{"formula": "Ga2PAs", "sg": "P-4m2, tetragonal", "xc": "optB88-vdW", "lowest ω_opt(Γ) (< 0 if imaginary) [1/cm]": 61.47}
{"formula": "ZnIn2Se4", "sg": "P-42m", "xc": "LDA", "lowest ω_opt(Γ) (< 0 if imaginary) [1/cm]": 53.27}